The etch step (*Ge)2(*GeH)Si(OH) + HBr(g) → (*Ge)2(*GeH)SiBr + H2O(g) (HBr replacing OH) on (OH + H)/Si0.5Ge0.5(100) (one Si–OH and one Ge–H per dimer, alternate sides of the row) (attack on the 1.66 Å bond of the Si with pre-reaction bonds to O (1.66 Å) and Ge (2.39, 2.39, 2.46 Å), in a cell of 1.22 nm²) was studied in r²SCAN+rVV10 (remark: not checked against measurements; one random arrangement of the alloy), where its adsorption energy before reaction (negative if bound) equals -0.45 eV, its reaction energy (from the separated reactants to the separated products) equals -0.28 eV, its reaction energy (from the separated reactants to the adsorbed products, before desorption) equals -0.72 eV and its desorption energy of the gaseous product equals 0.44 eV. Substitutional selenium on the nitrogen site (SeN) in gallium mononitride (defects of charge +1 at 1×10²⁰ cm⁻³, 300 K, single-mode relaxation time approximation, no scattering by free electrons or holes) was studied in PBEsol (partly with r²SCAN force constants) + T-matrix and Boltzmann transport (remark: the same calculation in r2SCAN missed its lab check on dopants that give free carriers; the defect's scattering is probably a little low), where its phonon frequency (below which 50% of the heat is carried) equals 2.0 THz and its phonon mean free path (below which 50% of the heat is carried) equals 650 nm. single Cr atom on freestanding h-BN monolayer with a 21.8° tilt grain boundary of pentagon-heptagon (5-7) pairs containing B-B bonds was studied in RPBE on r²SCAN+rVV10 geometries (remark: the same calculation in r2SCAN+rVV10 missed its lab check), where its binding energy (at its deepest site, against the free atom, positive if bound) equals 0.34 eV, its energy relative to the free atom (at the transition state for passing through) equals 2.12 eV, its energy relative to an adatom on the pristine sheet (at its deepest site) equals -0.47 eV and its energy relative to an adatom on the pristine sheet (at the transition state for passing through) equals 1.99 eV. aqueous-phase Si–H bond breaking induced by OH⁻ in the Si(SiH3)(SnH3)(OH)–H cluster representing SiGeSn (associative attack at 1 molar etchant, with 3 more water molecules included explicitly) was studied in PBE0-D3(BJ)/SMD//B3LYP-D4 (remark: this method missed its lab check), where its Gibbs energy barrier at 25 °C (largest rise from the reactants or any minimum reached first) equals 60.9 kJ/mol and its log10 of the Eyring rate per bond in s⁻¹ (25 °C, 1 mol/L of etchant) equals 2.1. An O atom (bonded to 2 In and 2 Zn; to 1 In, 1 Ga and 1 Zn without the defect; 1.63 Å from the defect) at an O vacancy (charge +2; the missing O was bonded to 3 In and 1 Zn; nearest metals In at 2.1 Å, Zn at 2.2 Å, In at 2.4 Å, In at 2.9 Å and Ga at 3.0 Å) in amorphous InGaZnO4 was studied in r²SCAN (remark: such values missed their lab check; a learned potential made the glass; the sign means little, as η is near 1), where its quadrupole coupling C_Q of ¹⁷O equals 2.61 MHz and its field-gradient asymmetry η equals 0.92. Within scalar-relativistic PBE0, a neutral Al atom interacting with a neutral Sn atom in vacuum (lowest-lying state found, measured from the free-atom dissociation limit) (remark: not checked against measurements) is found to have an interaction energy (1.2 Å apart) of 46.51 eV, an interaction energy (1.3 Å apart) of 31.48 eV, an interaction energy (1.4 Å apart) of 21.45 eV, an interaction energy (1.5 Å apart) of 14.51 eV, an interaction energy (1.6 Å apart) of 9.598 eV and an interaction energy (1.8 Å apart) of 3.565 eV. tetragonal ScNiC2 (P4/nmm, #129) (r²SCAN geometry) was studied in LAK, where its product ρλ of resistivity and mean free path (constant mean free path, along a) equals 13.8 ×10⁻¹⁶ Ω m², its product ρλ of resistivity and mean free path (constant mean free path, along c) equals 13.4 ×10⁻¹⁶ Ω m² and its product ρλ of resistivity and mean free path (constant mean free path, from the conductivity's mean over directions) equals 13.6 ×10⁻¹⁶ Ω m². Within r²SCAN, Sc-substituted Pbca ZrO2 (antipolar orthorhombic), Sc/(all cations) = 6.25%, compensating O vacancy site fraction = 1.56% (in-plane cell vectors of the polar phase's (111) plane scaled by +3% biaxial strain, own orientation of lowest energy, one special quasi-random Zr30Sc2O63 cell) (remark: not checked against measurements) is found to have a shortest edge of the pseudocubic cell of 5.120 Å, a middle edge of the pseudocubic cell of 5.173 Å and a longest edge of the pseudocubic cell of 5.317 Å. Within r²SCAN, Er-substituted m-phase ZrO2 (P21/c) with an Er cation fraction of 6.25% and a compensating O-vacancy fraction of 1.56% (in-plane cell vectors of the polar phase's (001) plane scaled by +2% biaxial strain, own orientation of lowest energy, one special quasi-random Zr30Er2O63 cell) (remark: not checked against measurements) is found to have a mean static permittivity (at fixed strain) of 19.6, a static permittivity normal to the film (at fixed strain, with its long axis in the film's plane and its twofold axis in the film's plane) of 21.9, a mean optical permittivity of 4.75, a lowest principal static permittivity (at fixed strain) of 17.0, a middle principal static permittivity (at fixed strain) of 20.0 and a highest principal static permittivity (at fixed strain) of 21.9. a shorted thin-film capacitor of wurtzite-structured Ga0.67Sc0.33N(0001) with N-terminated TaN(111) as top and bottom electrodes (idealized single-domain stack with sharp interfaces, film of 8 cation planes with minority cations ordered in zigzag chains, its in-plane lattice imposed on TaN (NaCl prototype)) was studied in PBEsol with a finer k-mesh on r²SCAN+rVV10 geometries (remark: the same calculation in HSE06 missed its lab check; the electrode is strained by up to 6.5%; an electrode reconstructed), where its electron barrier (interface that the polarization points away from) equals 1.32 eV, its electron barrier (interface that the polarization points toward) equals 0.98 eV, its hole barrier (interface that the polarization points away from) equals 1.70 eV and its hole barrier (interface that the polarization points toward) equals 2.04 eV. Within PBE0-D3(BJ), the gas-phase reaction WOCl4(PMe3) → WOCl4 + PMe3 is found to have a W-P distance to the leaving ligand in the reactant of 2.594 Å, a total Wiberg-Mayer bond order to the leaving ligand of 0.54, a relaxed force constant of the bond that breaks of 139 N/m, a Bader charge on the leaving ligand in the reactant of 0.35 e and an electronic dissociation energy to unrelaxed fragments of 238 kJ/mol. Within r²SCAN-D4//ωB97X-D3(BJ), the gas-phase ion-pair formation e⁻ + HfCpF → HfCp⁺ + F⁻ + e⁻ (remark: not checked against measurements; a ground state's spin is unsure) is found to have a thermochemical threshold energy at 0 K of 9.63 eV.